Computed values

sodium molybdenum selenide (NaMo3Se3) in P63/m, (10-10) face by the study of adsorption in HSE06 (starting from r²SCAN+rVV10's structures) -> ΔE_ads(CO) at the HSE06 level -0.32 eV
AgMg2GaS4 in Pmn21, (110) surface, slab: large by the study of adsorption in HSE06 (starting from r²SCAN's structures) -> ΔE_ads(CO) at the HSE06 level -0.46 eV